Formula  Symmetry  Case  Method  Remark  Result
hexagonal Sn₄Zn₂Li₃  P6₃/mmc  structure optimized with r2SCAN  LAK  -  product ρλ of resistivity and mean free path (constant mean free path, along a) 27.0 ×10⁻¹⁶ Ω m²; product ρλ of resistivity and mean free path (constant mean free path, along c) 50.1 ×10⁻¹⁶ Ω m²; product ρλ of resistivity and mean free path (constant mean free path, from the conductivity's mean over directions) 31.9 ×10⁻¹⁶ Ω m²
WF₆ adsorbed on Si₀.₅Ge₀.₅(100) terminated by OH at every dimer Si and H at every dimer Ge, on alternating sides of the row  -  adsorbed without dissociation, 0.82/nm²  rev-vdW-DF2//r2SCAN+rVV10  not checked against measurements; one random arrangement of the alloy  adsorption energy (negative if bound) -0.39 eV
bare (111) face of platinum  -  HfCl4 adsorbed on a full inhibitor layer of (dimethylamino)trimethylsilane (bound by SiMe3(NMe2) → SiC5H14N* + ½ H2; 1.8 per nm²), surface cell area 1.67 nm²  optB88-vdW//r2SCAN+rVV10  not checked against measurements; it binds more strongly between the inhibitors  molecular adsorption energy (negative if bound) -0.60 eV
surface reaction CCCC_ads → CCC_ads + C_ads over Mo(110)  -  -  harmonic transition-state theory on r2SCAN+rVV10//rev-vdW-DF2  the same calculation in rev-vdW-DF2 missed its lab check on barriers  log10 of the forward rate constant in s⁻¹ (200 °C) -2.2; log10 of the forward rate constant in s⁻¹ (300 °C) 0.5; log10 of the forward rate constant in s⁻¹ (400 °C) 2.4; log10 of the backward rate constant in s⁻¹ (300 °C, per site at unit coverages) -0.3
amorphous oxide with a metal composition of In:Ga:Zn = 2:1:1  -  In atom (bonded to 6 O; 3.97 Å from the defect) at interstitial H (charge -1; as H on metal; nearest metals Zn at 1.6 Å, In at 2.0 Å, In at 2.4 Å, Zn at 2.8 Å and Ga at 3.7 Å)  HSE06 on r2SCAN geometries  such values missed their lab check, which had only other elements; a learned potential made the glass; usually not the lowest form at this charge; includes a lasting rearrangement of the glass  quadrupole coupling C_Q of ¹¹⁵In -86 MHz
InGaZnO₄ (amorphous)  -  O atom (bonded to 1 In, 1 Ga and 1 Zn; 3.99 Å from the defect) at an O vacancy holding one H (charge -1; as H on metal; the missing O was bonded to 2 Ga and 1 Zn; nearest metals In at 2.0 Å, In at 2.1 Å, In at 2.4 Å, Ga at 2.8 Å and Ga at 3.5 Å)  r²SCAN  not checked against measurements; a learned potential made the glass; it may ionize in a larger cell; metals trap two of the electrons, and in HSE06 such forms are almost never as stable as charge +1; without the cell's charged background, about 0.2 eV higher per unit of positive charge; with the core hole its sign may differ  initial-state O 1s binding-energy shift (relative to its element's mean in the defect-free film) -0.33 eV; initial-state O 1s binding-energy shift (relative to the same atom without the defect) -0.10 eV
amorphous phase of HfO₂  -  reaction Hf-O + H2O → Hf-OH + H-O of one molecule with one Hf-O bond, pre-reaction complex at one 2.08 Å bond chosen for its low TS energy, attacked Hf coordinated by 6 O, leaving O by 3 Hf at 106° and 147° to that bond  r2SCAN+rVV10  a learned potential made the glass; other bonds change too  distance from the attacked Hf to the leaving O 2.08 Å; distance from the attacked Hf to the molecule's O 2.33 Å; distance from the molecule's O to the transferred H 0.97 Å; distance from the leaving O to the transferred H 2.39 Å
free pair of neutral neon and osmium atoms  -  state: lowest found, energy reference: free atoms  scalar-relativistic ωB97M-V  not checked against measurements  interaction energy (0.25 Å apart) 7267.0 eV; interaction energy (0.3 Å apart) 4653.4 eV; interaction energy (0.35 Å apart) 3098.6 eV; interaction energy (0.4 Å apart) 2149.3 eV; interaction energy (0.45 Å apart) 1536.5 eV; interaction energy (0.5 Å apart) 1117.3 eV